First-principles data

Within DFT-r2SCAN, HfNiPdPt (Pmmm, #47) is found to have a real permittivity ε′ at 633 nm of 19 and an absorptive part ε_2 of the complex permittivity for 633 nm light of 42.
TiFeNi14 (P4/mmm, #123) was studied in DFT-r2SCAN, where its d_NN(Ni–Ni) equals 2.46 Å, its Fe–Ni nearest-neighbor distance equals 2.49 Å and its Ti–Ni nearest-neighbor distance equals 2.49 Å.